Simulation summary

Task: estimate the scalar-relativistic r²SCAN result for the potassium–niobium neutral-atom pair in isolation (collision: head-on, energy: CM frame, electronic state: lowest found) (remark: not checked against measurements).
Answer: distance of closest approach r0 at E = 1000 eV 0.561 Å and distance of closest approach r0 at E = 3000 eV 0.384 Å

Task: estimate the scalar-relativistic LDA result for the lithium–palladium neutral-atom pair in isolation (collision: head-on, energy: CM frame, electronic state: lowest found) (remark: not checked against measurements).
Answer: distance of closest approach r0 at E = 1 eV 1.440 Å, distance of closest approach r0 at E = 3 eV 1.328 Å, distance of closest approach r0 at E = 10 eV 1.138 Å, distance of closest approach r0 at E = 30 eV 0.935 Å, distance of closest approach r0 at E = 100 eV 0.700 Å and distance of closest approach r0 at E = 300 eV 0.4991 Å